DFT results

r2SCAN+U gives Sr3Fe2OsO9 (P-3m1) a total DOS at the Fermi energy calculated with SOC of 0.26 per eV per atom.

r2SCAN predicts that Sr2ZnSbO6 (P2_1/c) has a total DOS at the Fermi energy calculated with SOC of 0.54 per eV per atom.

r2SCAN+rVV10 gives SrRhBi (P2_1/m) a total DOS at the Fermi energy calculated with SOC of 0.51 per eV per atom.

r2SCAN predicts that FeCo5Ir6 (P2/m) has a total DOS at the Fermi energy calculated with SOC of 0.85 per eV per atom and a binding energy per atom relative to free atoms (SOC included) of 5.48 eV atom⁻¹.